First-principles data

formula, space group, system, method, remark, energy of formation [eV]
orthorhombic BaCaCdSb₂, Cmc2₁, "neutral antisite antimony on the cadmium sublattice (SbCd), relative to the pure elements, supercell of 30 atoms", PBEsol, -, 1.54
WMo3S2Te6, Cm, "neutral Mo-on-Te antisite (site 2 of 6), 24-atom cell, from the pure elements", PET-OMat-S (machine-learned potential), doubtful: it includes the strain energy of another functional's geometry, 3.90
Ga8P3As5, P2, "neutral P-on-As antisite (site 2 of 3), 32-atom cell, from the pure elements", HSE06, doubtful: it includes the strain energy of another functional's geometry, -0.11
tetragonal Sn₃Si₅, P4̄m2, "neutral missing silicon atom (VSi) (next to 4 Si), 32-atom host supercell, Sn-rich regime", r²SCAN, doubtful: it includes the strain energy of another functional's geometry, 3.60
ScGe3, Cmcm, "neutral Ge vacancy (site 3 of 3), 32-atom cell, Sc-rich", LDA, doubtful: it includes the strain energy of another functional's geometry, 0.94
monoclinic NaC₂O₂, P2₁/c, "neutral missing oxygen atom (VO) (3-fold site), relative to the pure elements, supercell of 40 atoms", PBEsol, -, 4.47
In4GaAsSb4, R3m, "neutral As-on-In antisite (site 1 of 4), 30-atom cell, from the pure elements", HSE06, doubtful: it includes the strain energy of another functional's geometry, 1.66
triclinic Ta₂W₅MoN₈, P1, "neutral missing nitrogen atom (VN) (site 3 of 8), relative to the pure elements, supercell of 32 atoms", MACE-MPA-0 (machine-learned potential), -, 1.31
orthorhombic Mg₂Ir₂Al, Immm, "neutral missing magnesium atom (VMg), relative to the pure elements, supercell of 30 atoms", r2SCAN-L, doubtful: it includes the strain energy of another functional's geometry, 2.96
cubic Mg₇Au, Fm3̄m, "neutral interstitial oxygen (Oᵢ), 64-atom host supercell, Au-rich regime", HSE06, doubtful: it includes the strain energy of another functional's geometry, -4.62
monoclinic Sn₄S₇Te, Pm, "neutral antisite tin on the sulfur sublattice (SnS) (site 4 of 7), relative to the pure elements, supercell of 24 atoms", rVV10, -, 0.93
tetragonal IrAl₂O₆, P4₂/mnm, "neutral missing oxygen atom (VO) (site 2 of 2), relative to the pure elements, supercell of 36 atoms", r²SCAN, -, 2.51